DFT results

## H-precovered Si0.5Ge0.5(001)-(2×1), reaction site excepted, under −2.0% epitaxial strain to match Si, reaction Si2H6(g) → SiH3* + SiH3* (dissociative adsorption) at the two atoms of one dimer (bare Ge and bare Ge), surface supercell of 2.36 nm²
HSE06-D3(BJ)//r2SCAN+rVV10 results
remark: not checked against measurements; one random arrangement of the alloy
precursor-state adsorption energy before reaction (negative = bound): -0.64 eV
reaction energy with the separated reactants as the zero of energy, to the product: -2.34 eV

## SiO2(101) (α-cristobalite, 4.9 single silanols/nm²), reaction O-AlEt2* + NH2 → O-AlEt(CH2CH2)* + NH3 (hydrogen abstraction by a radical; following O-H* + AlEt3 → O-AlEt2* + C2H6; the grafted Al is bonded to one O and one OH of the surface), simulation cell of area 1.63 nm²
HSE06-D3(BJ)//r2SCAN+rVV10 results
remark: not checked against measurements; no other adsorption site was searched
energy of adsorption of the unreacted species (exothermic taken as negative): -0.58 eV

## otherwise H-passivated Si(001)-2×1 surface, reaction PH2C(CH3)3(g) → PHC(CH3)3* + H* (dissociative adsorption) at neighbouring atoms of two dimers in one row (bare Si and bare Si), surface supercell of 2.36 nm²
r2SCAN+rVV10 results
remark: not checked against measurements
precursor-state adsorption energy before reaction (negative = bound): -1.53 eV
reaction energy with the separated reactants as the zero of energy, to the product: -2.69 eV

## stepped 4H-SiC(0001) surface with bilayer steps, H-terminated except at the reaction site, reaction C3H8(g) → CH(CH3)2* + H* (dissociative adsorption; CH(CH3)2 goes to the Si atom and H to the C atom) at an atom of a step's edge and a top atom bonded to it (bare C and bare Si), surface supercell of 2.62 nm²
rev-vdW-DF2//r2SCAN+rVV10 results
remark: not checked against measurements
precursor-state adsorption energy before reaction (negative = bound): -0.39 eV
reaction energy with the separated reactants as the zero of energy, to the product: -2.57 eV

## (110)-oriented Mo surface carrying 50% of a monolayer of O in threefold hollows with 2×1 ordering, reaction H2S → SH* + H* (dissociative adsorption), surface supercell of 1.12 nm²
r2SCAN+rVV10 results
remark: not checked against measurements
precursor-state adsorption energy before reaction (negative = bound): -0.81 eV
reaction energy with the separated reactants as the zero of energy, to the product: -1.37 eV
product energy referenced to the separated reactants, at the energetically preferred site found: -2.04 eV

## unmodified α-Al2O3(0001) surface, ligand transfer O* + BBr3 → O-BBr2* + Br*, which hands Br to a top Al atom (originally bonded to 3 O), cell area 1.37 nm²
ωB97M-V//r2SCAN+rVV10 results
remark: not checked against measurements
adsorption energy of the unreacted molecule (negative = exothermic): -2.43 eV
reaction energy with the separated reactants as the zero of energy: -3.33 eV

## clean m-HfO2(001), etch step *HfBr + HBr(g) → *HfBr-Br + H (on 1 O) (HBr splitting its H-Br bond; once the site has reacted with 1 HBr), cell area 1.06 nm²
rev-vdW-DF2//r2SCAN+rVV10 results
remark: not checked against measurements; the surface is metastable, as it has a lower form
adsorption energy of the unreacted molecule (negative = exothermic): -0.42 eV
reaction energy with the separated reactants as the zero of energy: -0.91 eV

## bare Cu(111), reaction SiMe3(NMe2) → SiMe3* + NMe2* (dissociative adsorption), 0.88 nm² cell
r2SCAN+rVV10 results
remark: not checked against measurements
precursor-state adsorption energy before reaction (negative = bound): -0.93 eV
reaction energy with the separated reactants as the zero of energy, to the product: -0.45 eV

## clean Au(111) slab, etch step HBr(g) → Br (on 3 Au) + H (on 1 Au) (HBr breaking its H-Br bond), cell area 1.16 nm²
RPBE//r2SCAN+rVV10 results
remark: not checked against measurements
adsorption energy of the unreacted molecule (negative = exothermic): 0.14 eV
reaction energy with the separated reactants as the zero of energy: 0.41 eV

## bare a-InGaZnO4, reaction GaMe3 → GaMe2* + Me* (dissociative adsorption), simulation cell of area 1.16 nm²
rev-vdW-DF2//r2SCAN+rVV10 results
remark: not checked against measurements; one patch of a glass that a learned potential made
energy of adsorption of the unreacted species (exothermic taken as negative): -1.36 eV
E_rxn of the product vs. separated reactants: -2.00 eV
reaction energy (from the separated reactants to the product, at the best site found): -2.51 eV

## ZnF2(110), ligand transfer F* + Si(CH3)4 → CH3* + SiF(CH3)3, which hands CH3 to a top Zn atom (originally bonded to 5 F), cell area 1.65 nm²
RPBE//r2SCAN+rVV10 results
remark: not checked against measurements
adsorption energy of the unreacted molecule (negative = exothermic): 0.31 eV
E_rxn, isolated reactants to isolated products: 0.61 eV
reaction energy with products still adsorbed, relative to the separated reactants: 0.69 eV
product desorption energy: -0.08 eV

## otherwise Cl-passivated Ge(001)-2×1 surface, reaction BH3(g) → BH2* + H* (dissociative adsorption) at the two atoms of one dimer (bare Ge and bare Ge), surface supercell of 2.56 nm²
r2SCAN+rVV10 results
remark: not checked against measurements
precursor-state adsorption energy before reaction (negative = bound): -1.50 eV

## β-Si3N4(0001) (NH2: 6.0 nm⁻², NH: 6.0 nm⁻²), etch step (*N)2(*NH)SiCl + H2O(g) → (*N)2SiCl(OH)···*NH2 (H2O adding across the Si-N back bond (to *NH)), in-plane cell area of 1.50 nm²
rev-vdW-DF2//r2SCAN+rVV10 results
remark: not checked against measurements
adsorption energy of the pre-reaction complex (negative if exothermic): -0.39 eV
net energy change from non-interacting reactants to product at the preferred site among those tested: 0.98 eV

## AlN(10-10), with one NH2 on each top Al and one H on each top N, reaction N-AlCl2* + NH3 → N-AlCl(NH2)* + HCl (co-reactant's ligand exchange; following N-H* + AlCl3 → N-AlCl2* + HCl; the grafted Al is bonded to one N and two NH2 of the surface), 0.93 nm² cell
RPBE//r2SCAN+rVV10 results
remark: not checked against measurements
precursor-state adsorption energy before reaction (negative = bound): 0.01 eV
energy of reaction between isolated reactants and isolated products: 1.03 eV
energy change from separated reactants to products still adsorbed on the surface: 0.54 eV
desorption energy of the gaseous product: 0.49 eV